Simulation summary

| crystal | symmetry | case | method | remark | defect formation energy [eV] |
|---|---|---|---|---|---|
| Au | - | neutral carbon interstitial defect (C(i)), pure-element reservoirs, 27-atom supercell | PET-OMat-S (machine-learned potential) | - | 3.97 |
| Cd5S3Se2 | Cm, no. 8 | neutral missing selenium atom (V(Se)) (site 2 of 2), pure-element reservoirs, 30-atom supercell | PBE+D3(BJ) | doubtful: it includes the strain energy of another functional's geometry | 2.88 |